DFT results

## W_Mo in free-standing monolayer 2H-MoS2
HSE06 results
stable charge state at midgap Fermi level: 0.00 e
only thermodynamically stable charge state: 0.00 e

## C on S's site beside a vacancy of S across the layer in free-standing monolayer 2H-WS2
dielectric-dependent range-separated hybrid r2SCAN results
stable charge state at midgap Fermi level: 0.00 e
upper end of the range of stable charges: 1 e
most negative stable charge state: -1 e